Simulation summary

With vdW-DF-C09, we obtain for the (100) surface of tetragonal Ga2ZnPt2 (P4/mbm) (3.5-Å-thick slab) (remark: doubtful: it includes the strain energy of another functional's geometry) a surface formation energy of 1.86 J/m².

With rev-vdW-DF2, we obtain for the (100) surface of tetragonal Pt2CaGeSi (P4/nmm) (10.6-Å-thick slab) (remark: doubtful: it includes the strain energy of another functional's geometry) a surface formation energy of 1.03 J/m².